Computed values

Within r2SCAN+rVV10, K2CeSc2Se6 (No. 12) is found to have a ⟨V_Bader⟩(K) of 22.1 Å^3, a ⟨V_Bader⟩(Ce) of 19.2 Å^3, a ⟨V_Bader⟩(Sc) of 10.9 Å^3 and a ⟨V_Bader⟩(Se) of 37.8 Å^3.

Sr5PbO6 (No. 12) was studied in r²SCAN, where its ⟨V_Bader⟩(Sr) equals 16.8 Å^3, its ⟨V_Bader⟩(Pb) equals 22.8 Å^3 and its ⟨V_Bader⟩(O) equals 16.6 Å^3.

Co2P (Pnma) was studied in r²SCAN, where its ⟨V_Bader⟩(Co) equals 9.7 Å^3 and its ⟨V_Bader⟩(P) equals 12.5 Å^3.

La3Pt8Au (R3m) was studied in r²SCAN, where its ⟨V_Bader⟩(La) equals 19.1 Å^3, its ⟨V_Bader⟩(Pt) equals 19.2 Å^3 and its ⟨V_Bader⟩(Au) equals 21.4 Å^3.

SrRuAl11 (No. 12) was studied in r²SCAN, where its ⟨V_Bader⟩(Sr) equals 17.8 Å^3, its ⟨V_Bader⟩(Ru) equals 34.3 Å^3 and its ⟨V_Bader⟩(Al) equals 15.6 Å^3.

Within r²SCAN, PdAu14Sb (No. 38) is found to have a ⟨V_Bader⟩(Pd) of 16.1 Å^3, a ⟨V_Bader⟩(Au) of 17.8 Å^3 and a ⟨V_Bader⟩(Sb) of 18.0 Å^3.

Within r²SCAN, Cd3(PO4)2 (No. 14) is found to have a ⟨V_Bader⟩(Cd) of 15.3 Å^3, a ⟨V_Bader⟩(P) of 2.8 Å^3 and a ⟨V_Bader⟩(O) of 15.0 Å^3.

La3Cu4Zn2 (No. 12) was studied in r²SCAN, where its ⟨V_Bader⟩(La) equals 23.2 Å^3, its ⟨V_Bader⟩(Cu) equals 20.4 Å^3 and its ⟨V_Bader⟩(Zn) equals 20.5 Å^3.